According to SCAN, tetragonal TaPd (P4/mmm) has a density of states within about 0.2 eV of the Fermi level of 0.704 states/eV per atom and a mean Fermi velocity of 5.613 10⁵ m/s.